At the GGA-PBEsol level, LiZrRhPb [F-43m] shows a lowest optical-branch frequency at the BZ center (negative for an imaginary mode) of 148.4 cm-1. According to GGA-PBEsol, Sc3Hf2N4 [R-3m] has a lowest optical-branch frequency at the BZ center (negative for an imaginary mode) of 68.18 cm-1.